Task: estimate the DFT (r2SCAN) result for ordered Mg0.5Cd0.5S [P4/mmm] (in the MgCdSe2 lattice).
Answer: lowest q = 0 optical phonon frequency ν_opt (minus sign if imaginary) 31.99 1/cm

Task: estimate the PET-OMAD-S (machine-learned potential) result for Ru2Sc3Tl [P4/mmm] (in the Sc3Ru2Al lattice).
Answer: lowest q = 0 optical phonon frequency ν_opt (minus sign if imaginary) 78.17 1/cm